Simulation summary

amorphous GeSe2, one triplet O2 molecule, at one cell's bottleneck, in a ring of 10 Ge and 10 Se atoms, centred 2.5 Å from the nearest atom of the undisturbed glass, closest contact O to Se 2.89 Å, at the transition state / r2SCAN+rVV10 (remark: a learned potential made the glass; the search can miss sites where the gas takes an electron or reacts; the top is approximate, as no saddle converged) / harmonic vibrational frequency of the guest's highest mode with the glass atoms frozen 1570 cm^-1 / 2nd largest harmonic wavenumber of the guest species with the host immobilized 170 cm^-1 / harmonic wavenumber ν̃ of the 3rd highest guest mode in a rigid glass matrix 140 cm^-1 / 4th highest guest harmonic frequency in the frozen-host approximation 90 cm^-1 / 5th highest guest harmonic frequency in the frozen-host approximation 80 cm^-1
amorphous Al2SiO5, one Ne atom, at one cell's lowest site, centred 2.49 Å from the nearest atom of the undisturbed glass, closest contact Ne to O 2.69 Å, at rest / r2SCAN+rVV10 (remark: a learned potential made the glass; bonds of the glass change; counted from a lower form of the glass) / harmonic vibrational frequency of the guest's highest mode with the glass atoms frozen 190 cm^-1 / 2nd largest harmonic wavenumber of the guest species with the host immobilized 130 cm^-1 / harmonic wavenumber ν̃ of the 3rd highest guest mode in a rigid glass matrix 90 cm^-1